Calculated properties

formula  symmetry  system  method  remark  result
ZrMnCoGe  F4̄3m  +3% (001) biaxial strain  PBEsol  -  energy relative to the unstrained cell 25.70 meV/atom; mean in-plane stress, positive in tension 9.980 GPa
BaMgAu₂Si₂  P3̄m1  -  PBEsol  -  formation energy -0.54 eV/atom
Y4ZnGe3  P4/mmm  -  PET-OMat-S (machine-learned potential)  -  bulk modulus 66 GPa
Na₂CdThTe₄  P2/m  -  PBEsol  -  shear modulus (Hill average) 12.46 GPa; Young's modulus (Hill average) 32.85 GPa; Poisson's ratio (Hill average) 0.318; longitudinal speed of sound in a polycrystal 2.793 km/s; transverse speed of sound in a polycrystal 1.443 km/s
Sr₂WCO₆  P1̄  -  PBEsol  doubtful  elastic Debye temperature 387.5 K
LaTiZnGe₂  I4̄m2  -  HSE06  doubtful: it includes the strain energy of another functional's geometry  formation energy -0.67 eV/atom
MgNi₂In  P6₃/mmc  -  PBEsol  without LO-TO splitting  highest zone-center phonon 320 cm-1
Mg₃Ru  P6₃/mmc  -  MACE-MPA-0 (machine-learned potential)  -  volume 17.5 Å³/atom
Be3Cd3Se2Te4  P3m1  -  PET-MAD-S 1.6 (machine-learned potential)  -  lowest optical phonon at the zone centre (negative if imaginary) 18.63 cm⁻¹
K2CdGeCl6  R3  -  r2SCAN  -  electron effective mass 0.42 m_e
VW2  I4/mmm  -  PET-OMat-S (machine-learned potential)  -  volume 15.2 Å³/atom
Au3Li  Pm-3m  on the lattice of Au3Cu  PBEsol  without LO-TO splitting  highest zone-center phonon 307 cm-1
MnCoP4  P2/m  -  r2SCAN  -  volume 12.9 Å³/atom
Nb₄Rh₄Ga₂BiSb  I4̄  -  r2SCAN  without LO-TO splitting  highest zone-center phonon 247 cm-1
Al₂Se₂Te  I4₁md  pressurized to 8 GPa  r2SCAN  -  change in volume -18.07 %
VW₂N₃  P6̄2c  -  PBEsol  -  bulk modulus 395 GPa